Task: estimate the HSE06+SOC result for mobile electrons in Cd$_{4}$OF$_{6}$ (P4$_{2}$/nmc).
Answer: peak thermoelectric power factor per relaxation time at 300 K 2.6 ×10¹⁰ W/(m K² s), peak thermoelectric power factor per relaxation time at 600 K 7.2 ×10¹⁰ W/(m K² s) and peak thermoelectric power factor per relaxation time at 900 K 13 ×10¹⁰ W/(m K² s)

Task: estimate the HSE06+SOC result for mobile electrons in InSeF (C2/m).
Answer: thermopower S with 1e+18 carriers/cm³ at 300 K -317 μV/K, thermopower S with 1e+19 carriers/cm³ at 300 K -139 μV/K and thermopower S with 1e+20 carriers/cm³ at 300 K -37 μV/K